Formula, System, Theory, Remark, Result
the aqueous equilibrium [Zn(H2O)6]²⁺ + C6H18N4 ⇌ [Zn(C6H18N4)(H2O)2]²⁺ + 4 H2O, "ligand, in any protonation state: triethylenetetramine", ωB97M-V/SMD//B3LYP-D4 with no outer waters, this method missed its lab check; the method's mean absolute error on like measurements is 9.3 log units, log10 of the binding constant at 25 °C 24.7; standard Gibbs energy of reaction at 25 °C -140.9 kJ/mol
ligand exchange [Co(H2O)6]²⁺ + C7H4O3²⁻ ⇄ [Co(C7H4O3)(H2O)4]⁰ + 2 H2O in aqueous medium, "ligand, in any protonation state: salicylate", r2SCAN-D4/SMD//B3LYP-D4 with no outer waters, the same calculation in ωB97M-V/SMD missed its lab check; the method's mean absolute error on like measurements is 10.1 log units, log10 of the binding constant at 25 °C 20.3
the aqueous equilibrium [Y(C3H2O4)(H2O)5]⁺ + C3H2O4²⁻ ⇌ [Y(C3H2O4)2(H2O)5]⁻, "ligand, in any protonation state: malonate", r2SCAN-D4/SMD//B3LYP-D4 with 12 explicit outer waters, the same calculation in ωB97M-V/SMD missed its lab check; the method's mean absolute error on like measurements is 2.9 log units, log10 of the binding constant at 25 °C 3.3
anation of [HfCl3(H2O)4]⁺ by Cl⁻ to form [HfCl4(H2O)2] + 2 H2O in aqueous medium, -, PBE0-D3(BJ)/SMD//B3LYP-D4 with no outer waters, the same calculation in ωB97M-V/SMD missed its lab check; the method's mean absolute error on like measurements is 10.0 log units, log10 of the binding constant at 25 °C 11.0
ligand-exchange equilibrium [Fe(C2H7NO)(H2O)4]²⁺ + C2H7NO ⇌ [Fe(C2H7NO)2(H2O)2]²⁺ + 2 H2O in water, "ligand, in any protonation state: ethanolamine", PBE0-D3(BJ)/SMD//B3LYP-D4 with no outer waters, the same calculation in ωB97M-V/SMD missed its lab check; the method's mean absolute error on like measurements is 10.0 log units, log10 of the binding constant at 25 °C 5.2